clean (111) surface of copper, dichlorobis(cyclopentadienyl)hafnium adsorbed on a full inhibitor layer of aniline (bound by aniline → C6H6N* + ½ H2; 5.4 per nm²), 1.48 nm² cell | r2SCAN+rVV10 | minimum Cl(molecule)–H(inhibitor) distance: 2.90 Å | elevation of the precursor's Hf above the highest non-hydrogen atom of the undisturbed layer: 4.2 Å | q_Bader of the adsorbed molecule: 0.00 e
an isolated pair of neutral As and La atoms, lowest electronic state found, relative to the separate atoms | scalar-relativistic CCSD(T) (remark: not checked against measurements) | V(r = 0.9 Å): 334.0 eV | V(r = 1 Å): 217.9 eV | V(r = 1.1 Å): 146.5 eV | V(r = 1.2 Å): 99.55 eV | V(r = 1.3 Å): 67.52 eV | V(r = 1.4 Å): 45.24 eV